Computed values

ZnCa$_{2}$Ge$_{2}$ (space group C2/m, no. 12) by r²SCAN -> imaginary dielectric function ε$_{2}$ (interband only) at 0.5 eV 12, imaginary dielectric function ε$_{2}$ (interband only) at 0.75 eV 14, imaginary dielectric function ε$_{2}$ (interband only) at 1 eV 11, imaginary dielectric function ε$_{2}$ (interband only) at 1.25 eV 13, imaginary dielectric function ε$_{2}$ (interband only) at 1.5 eV 14, imaginary dielectric function ε$_{2}$ (interband only) at 2 eV 21
Ga$_{8}$Zn$_{3}$ (space group Pm$\bar{3}$m, no. 221) by r²SCAN -> imaginary dielectric function ε$_{2}$ (interband only) at 3 eV 9.1, imaginary dielectric function ε$_{2}$ (interband only) at 5 eV 3.4
Zr$_{3}$MgN$_{4}$ (space group I4/mmm, no. 139) by r²SCAN -> imaginary dielectric function ε$_{2}$ (interband only) at 0.5 eV 1.2, imaginary dielectric function ε$_{2}$ (interband only) at 0.75 eV 0.44, imaginary dielectric function ε$_{2}$ (interband only) at 1 eV 0.28, imaginary dielectric function ε$_{2}$ (interband only) at 1.25 eV 0.44, imaginary dielectric function ε$_{2}$ (interband only) at 1.5 eV 12, imaginary dielectric function ε$_{2}$ (interband only) at 2 eV 5.0
CuCoTi (space group Cmcm, no. 63) by r²SCAN -> imaginary dielectric function ε$_{2}$ (interband only) at 0.5 eV 111, imaginary dielectric function ε$_{2}$ (interband only) at 0.75 eV 51, imaginary dielectric function ε$_{2}$ (interband only) at 1 eV 33, imaginary dielectric function ε$_{2}$ (interband only) at 1.25 eV 33, imaginary dielectric function ε$_{2}$ (interband only) at 1.5 eV 31, imaginary dielectric function ε$_{2}$ (interband only) at 2 eV 28
Bi$_{3}$Ba$_{6}$O$_{2}$ (space group I4/mmm, no. 139) by r2SCAN+rVV10 -> imaginary dielectric function ε$_{2}$ (interband only) at 3 eV 6.3, imaginary dielectric function ε$_{2}$ (interband only) at 5 eV 6.2
GaZnNiMn (space group F$\bar{4}$3m, no. 216) by r²SCAN -> imaginary dielectric function ε$_{2}$ (interband only) at 3 eV 14, imaginary dielectric function ε$_{2}$ (interband only) at 5 eV 9.8
AgSr$_{2}$O$_{3}$ (space group Immm, no. 71) by r²SCAN -> imaginary dielectric function ε$_{2}$ (interband only) at 3 eV 1.2, imaginary dielectric function ε$_{2}$ (interband only) at 5 eV 2.3
Sc4RuCu2In (space group R-3m) by r²SCAN -> imaginary dielectric function ε$_{2}$ (interband only) at 3 eV 10, imaginary dielectric function ε$_{2}$ (interband only) at 5 eV 11
PtIr$_{9}$Rh$_{2}$ (space group P4/mmm, no. 123) by r²SCAN -> imaginary dielectric function ε$_{2}$ (interband only) at 3 eV 17, imaginary dielectric function ε$_{2}$ (interband only) at 5 eV 5.1
HgPt$_{5}$P (space group P4/mmm, no. 123) by r²SCAN -> imaginary dielectric function ε$_{2}$ (interband only) at 3 eV 12, imaginary dielectric function ε$_{2}$ (interband only) at 5 eV 6.5
NiRu5Al6 (space group Immm) by r²SCAN -> imaginary dielectric function ε$_{2}$ (interband only) at 3 eV 10, imaginary dielectric function ε$_{2}$ (interband only) at 5 eV 5.1
In$_{5}$PdLa$_{3}$ (space group P$\bar{6}$2m, no. 189) by r²SCAN -> imaginary dielectric function ε$_{2}$ (interband only) at 3 eV 11, imaginary dielectric function ε$_{2}$ (interband only) at 5 eV 7.6
AlCa$_{2}$Ba (space group P4mm, no. 99) by r²SCAN -> imaginary dielectric function ε$_{2}$ (interband only) at 3 eV 5.3, imaginary dielectric function ε$_{2}$ (interband only) at 5 eV 3.5
Zn$_{2}$Ir$_{2}$Sr (space group I4/mmm, no. 139) by r²SCAN -> imaginary dielectric function ε$_{2}$ (interband only) at 3 eV 16, imaginary dielectric function ε$_{2}$ (interband only) at 5 eV 5.7
Ca2Cu3Al (space group P63/mmc) by r²SCAN -> imaginary dielectric function ε$_{2}$ (interband only) at 3 eV 6.5, imaginary dielectric function ε$_{2}$ (interband only) at 5 eV 4.5
AlGaZnZr (space group Pmmm, no. 47) by r²SCAN -> imaginary dielectric function ε$_{2}$ (interband only) at 0.5 eV 5.6, imaginary dielectric function ε$_{2}$ (interband only) at 0.75 eV 11, imaginary dielectric function ε$_{2}$ (interband only) at 1 eV 12, imaginary dielectric function ε$_{2}$ (interband only) at 1.25 eV 12, imaginary dielectric function ε$_{2}$ (interband only) at 1.5 eV 13, imaginary dielectric function ε$_{2}$ (interband only) at 2 eV 19
inverse Heusler GaCrFe$_{2}$ by r²SCAN -> imaginary dielectric function ε$_{2}$ (interband only) at 3 eV 15, imaginary dielectric function ε$_{2}$ (interband only) at 5 eV 6.0
Ga$_{2}$SrH$_{2}$ (space group P$\bar{3}$m1, no. 164) by r²SCAN -> imaginary dielectric function ε$_{2}$ (interband only) at 3 eV 16, imaginary dielectric function ε$_{2}$ (interband only) at 5 eV 6.8
FeCoIr2 (space group I-4m2) by r²SCAN -> imaginary dielectric function ε$_{2}$ (interband only) at 0.5 eV 113, imaginary dielectric function ε$_{2}$ (interband only) at 0.75 eV 79, imaginary dielectric function ε$_{2}$ (interband only) at 1 eV 56, imaginary dielectric function ε$_{2}$ (interband only) at 1.25 eV 44, imaginary dielectric function ε$_{2}$ (interband only) at 1.5 eV 36, imaginary dielectric function ε$_{2}$ (interband only) at 2 eV 41
TaMgB$_{4}$ (space group Immm, no. 71) by r²SCAN -> imaginary dielectric function ε$_{2}$ (interband only) at 3 eV 12, imaginary dielectric function ε$_{2}$ (interband only) at 5 eV 8.3
Pd$_{2}$TiSr (space group P4/mmm, no. 123) by r²SCAN -> imaginary dielectric function ε$_{2}$ (interband only) at 3 eV 7.8, imaginary dielectric function ε$_{2}$ (interband only) at 5 eV 7.0
Sn$_{6}$RhSc$_{2}$ (space group Cmmm, no. 65) by r²SCAN -> imaginary dielectric function ε$_{2}$ (interband only) at 3 eV 18, imaginary dielectric function ε$_{2}$ (interband only) at 5 eV 9.5
CrMo$_{2}$B$_{2}$ (space group Immm, no. 71) by r²SCAN -> imaginary dielectric function ε$_{2}$ (interband only) at 3 eV 17, imaginary dielectric function ε$_{2}$ (interband only) at 5 eV 13
Au$_{2}$MgSrSi$_{2}$ (space group P$\bar{3}$m1, no. 164) by r²SCAN -> imaginary dielectric function ε$_{2}$ (interband only) at 0.5 eV 46, imaginary dielectric function ε$_{2}$ (interband only) at 0.75 eV 25, imaginary dielectric function ε$_{2}$ (interband only) at 1 eV 18, imaginary dielectric function ε$_{2}$ (interband only) at 1.25 eV 16, imaginary dielectric function ε$_{2}$ (interband only) at 1.5 eV 11, imaginary dielectric function ε$_{2}$ (interband only) at 2 eV 13
Zn$_{2}$AuZr$_{2}$ (space group P4/mbm, no. 127) by r²SCAN -> imaginary dielectric function ε$_{2}$ (interband only) at 0.5 eV 42, imaginary dielectric function ε$_{2}$ (interband only) at 0.75 eV 33, imaginary dielectric function ε$_{2}$ (interband only) at 1 eV 28, imaginary dielectric function ε$_{2}$ (interband only) at 1.25 eV 25, imaginary dielectric function ε$_{2}$ (interband only) at 1.5 eV 24, imaginary dielectric function ε$_{2}$ (interband only) at 2 eV 23
Pt$_{2}$MgB (space group P6$_{2}$22, no. 180) by r²SCAN -> imaginary dielectric function ε$_{2}$ (interband only) at 3 eV 11, imaginary dielectric function ε$_{2}$ (interband only) at 5 eV 7.0
Y3Te2Se2 (space group C2/m) by r2SCAN+rVV10 -> imaginary dielectric function ε$_{2}$ (interband only) at 3 eV 6.0, imaginary dielectric function ε$_{2}$ (interband only) at 5 eV 7.6
Zn$_{6}$BaGe$_{2}$ (space group P4/mmm, no. 123) by r²SCAN -> imaginary dielectric function ε$_{2}$ (interband only) at 3 eV 23, imaginary dielectric function ε$_{2}$ (interband only) at 5 eV 3.9
BaNi5Ge3 (space group Cmcm) by r²SCAN -> imaginary dielectric function ε$_{2}$ (interband only) at 0.5 eV 75, imaginary dielectric function ε$_{2}$ (interband only) at 0.75 eV 48, imaginary dielectric function ε$_{2}$ (interband only) at 1 eV 38, imaginary dielectric function ε$_{2}$ (interband only) at 1.25 eV 32, imaginary dielectric function ε$_{2}$ (interband only) at 1.5 eV 25, imaginary dielectric function ε$_{2}$ (interband only) at 2 eV 16
GaFe$_{7}$ (space group I4/mmm, no. 139) by r²SCAN -> imaginary dielectric function ε$_{2}$ (interband only) at 3 eV 16, imaginary dielectric function ε$_{2}$ (interband only) at 5 eV 5.8
Rh$_{4}$LaSe$_{8}$ (space group R$\bar{3}$m, no. 166) by r²SCAN -> imaginary dielectric function ε$_{2}$ (interband only) at 3 eV 11, imaginary dielectric function ε$_{2}$ (interband only) at 5 eV 7.0
W$_{3}$TiP$_{4}$ (space group Pm, no. 6) by r²SCAN -> imaginary dielectric function ε$_{2}$ (interband only) at 3 eV 13, imaginary dielectric function ε$_{2}$ (interband only) at 5 eV 13